## gaseous Sc(iPr)Cl2, name: dichloro(isopropyl)scandium
ωB97M-V//ωB97X-D3(BJ) results
energy of the optimised, rearranged cation relative to the vertically ionised molecule: -0.78 eV
ΔE_relax of the anion (neutral geometry → rearranged minimum): -0.47 eV